Formula  System  Functional  Remark  Mo-F distance in the transition state (breaking bond) [Å]  Magnitude of the transition state's imaginary frequency (rigid slab) [cm-1]  Net Bader charge on the adsorbate in the transition state [e]  Zero-point correction to the forward barrier [eV]
the reaction MoF6* → MoF5* + F* on Mo(110) precovered with 14.3 Al per nm²  1.12 nm² cell  rev-vdW-DF2  the saddle is mainly another motion than the bond's breaking  2.18  25  -2.20  0.02